DFT results

Task: estimate the r2SCAN+rVV10 result for Sr2BiGeSe5 [Cmc21].
Answer: mean Bader charge (Sr) 1.54 e, mean Bader charge (Bi) 1.13 e, mean Bader charge (Ge) 0.78 e and mean Bader charge (Se) -1.00 e

Task: estimate the r²SCAN result for Na6O(SeO4)2 [Fm-3m, #225].
Answer: mean Bader charge (Na) 0.88 e, mean Bader charge (Se) 2.96 e and mean Bader charge (O) -1.24 e

Q: What does r2SCAN+U give for Na2MnP2O7 [P-1, #2]?
A: The mean Bader charge (Na) is 0.90 e, the mean Bader charge (Mn) is 1.62 e, the mean Bader charge (P) is 3.87 e and the mean Bader charge (O) is -1.59 e.

Task: estimate the r2SCAN+U result for RbLiUBr5 [C2/c, #15].
Answer: mean Bader charge (Rb) 0.88 e, mean Bader charge (Li) 0.90 e, mean Bader charge (U) 2.04 e and mean Bader charge (Br) -0.76 e

Q: What does r²SCAN give for YCo2As2 [P4/nmm, #129]?
A: The mean Bader charge (Y) is 1.74 e, the mean Bader charge (Co) is -0.18 e and the mean Bader charge (As) is -0.69 e.

Task: estimate the r²SCAN result for Ni5B3 [I4/mcm, #140].
Answer: mean Bader charge (Ni) 0.16 e and mean Bader charge (B) -0.26 e

Task: estimate the r²SCAN result for SrScMg2In4 [R-3m, #166].
Answer: mean Bader charge (Sr) 1.38 e, mean Bader charge (Sc) 1.36 e, mean Bader charge (Mg) 1.44 e and mean Bader charge (In) -1.41 e

Q: What does r²SCAN give for ZrMn6Sn4Ge2 [P6/mmm, #191]?
A: The mean Bader charge (Zr) is 1.49 e, the mean Bader charge (Mn) is 0.29 e, the mean Bader charge (Sn) is -0.33 e and the mean Bader charge (Ge) is -0.95 e.